DFT results

rev-vdW-DF2 on r²SCAN+rVV10 geometries gives one HF molecule in hydrogenated amorphous silicon nitride (SiN:H) with 20% H (modelled as Si44N62H26) (at one cell's lowest site, centred 1.92 Å from the nearest atom of the undisturbed glass, closest contact H to N 1.45 Å) (remark: not checked against measurements; the glass is a bond-switching model; for the intact gas, which may also react with the glass) a solution energy (relative to the free gas, negative if bound) of -0.72 eV.
RPBE on r²SCAN geometries predicts that Mn on Al's site in TiAl3 (I4/mmm) (the lowest of the inequivalent sites) (remark: not checked against measurements) has a Mn impurity formation energy, referenced to bulk Mn and bulk Al of 0.83 eV.
r²SCAN+rVV10 gives one CH4 molecule in Si₂₇C₁₈O₄₅H₅₄ supercell representing low-k OSG (SiCOH) with 2 terminal methyls per 3 Si (min.-energy site, 1 cell, d(center–nearest atom) = 2.68 Å in pristine glass, min. contact d(H···H) = 2.36 Å) (remark: not checked against measurements; the glass is a bond-switching model) a solution energy (relative to the free gas, negative if bound) of -0.26 eV and a zero-point energy (ZPE) contribution to the energy of solution of 0.05 eV.
r²SCAN gives O trapped at a vacancy in W (Im-3m) (O next to 5 W, including the vacancy's formation, O taken from O2 gas) (remark: not checked against measurements) an energy of solution ΔE_sol (ZPE not included) of 1.13 eV and a zero-point-corrected energy of solution ΔE_sol of 1.15 eV.
r²SCAN predicts that interstitial I in Al3Sc (Pm-3m) (most stable site, I takes a site of Al and pushes that atom out, I next to 10 Al and 4 Sc, host Al displaced off the lattice sites, I taken from HI with release of H2) (remark: not checked against measurements; the small cell strains the interstitial, raising its energy) has an energy of solution ΔE_sol (ZPE not included) of 5.62 eV and a zero-point-corrected energy of solution ΔE_sol of 5.64 eV.
PBE0-D3(BJ) on r²SCAN+rVV10 geometries gives one Kr atom in PSG with a cation fraction P/(P + Si) of 1/9 (model Si₃₂P₄O₇₄) (most stable location in one simulation box, center-to-nearest-atom distance in undisturbed glass: 2.78 Å, shortest contact: Kr···O 2.93 Å) (remark: not checked against measurements; the glass is a bond-switching model) a solution energy (relative to the free gas, negative if bound) of 0.04 eV.
PBEsol on r²SCAN geometries gives Ta interstitial in a-Ta₅₀Si₂₀N₃₀ (geometry-optimized from the largest cavities, site average) (remark: not checked against measurements; a learned potential made the glass) a formation energy in the Ta-rich limit (bulk Ta reference) of -0.09 eV.
PBEsol on r²SCAN geometries predicts that Ag on Si's site in Ti5Si3 (P63/mcm) (rich limits set by the pure elements or spontaneous vacancies, ignoring other compounds) (remark: not checked against measurements) has a dissolution energy of Ag from bulk Ag (Ti-rich) of 0.71 eV and a dissolution energy of Ag from bulk Ag (Si-rich) of 2.94 eV.